Task: estimate the PBEsol+DMFT at 600 K with a fixed double counting, paramagnetic result for Sn3Rh4Fe2Ti2Li in I4/mmm (double counting: fixed, bands: pbesol, kelvin: 600).
Answer: DMFT bandgap Eg in the PM phase 0.0 eV, ratio of the DMFT effective mass to the band mass 1.68, DMFT Sommerfeld coefficient Cel/T per formula unit 32.4 mJ/(mol K²), largest screened local moment along one axis from paramagnetic DMFT 0.65 μB and maximum root-mean-square z component of the instantaneous local moment in DMFT 1.81 μB

Task: estimate the r2SCAN+U result for Mo5AlO9 in P2/c.
Answer: shear modulus G 73 GPa and Young's modulus 195 GPa

Task: estimate the DFT-PBEsol result for AlV5Ti2 in P4/mmm.
Answer: ΔHf 0.0 eV per atom

Q: What does DFT-r2SCAN give for BiAlMo2Nb4 in Pmmm?
A: The ΔHf is -0.1 eV per atom.

Q: What does DFT-HSE06 give for chalcopyrite LiInTe2 in I-42d?
A: The calculated direct band gap is 2.29 eV, the crystallographic density Dx is 4.72 g/cm^3 and the E_hull (compound itself excluded from the hull) is -44 meV per atom.
In the lab, LiInTe2 (I-42d) shows a band gap of 1.5 eV (tetragonal, direct) and a density of 4.87 g/cm³ (tetragonal).

Q: What does r2SCAN+U give for MgAs2O6 in P-31m?
A: The shear modulus G is 90.8 GPa and the Young's modulus is 227 GPa.

Task: estimate the r2SCAN+U result for OsFeO4 in P21212.
Answer: B0 221 GPa

Task: estimate the DFT-r2SCAN result for MoNiRbO4F in C2/c.
Answer: net magnetic moment μ 0.0 μB per atom

Task: estimate the r2SCAN+rVV10 result for SnAg3LaO5 in P-1.
Answer: ΔHf -1.5 eV per atom

Task: estimate the r2SCAN+rVV10 result for PdHgSe2 in P42/mmc.
Answer: calculated E_gap 0.0 eV

Q: What does r2SCAN+rVV10 give for TaRuBiO7 in P21?
A: The ΔHf is -1.8 eV per atom.

Q: What does r2SCAN+DMFT at 600 K with a fixed double counting give for Fe3VZr2 in P63/mmc (double counting: fixed, bands: r2scan, kelvin: 600)?
A: The share of the density of states projected onto magnetic ions at the poorer gap edge in dynamical mean-field theory (0 if there is no gap or a wide band sets it) is 0.00 %.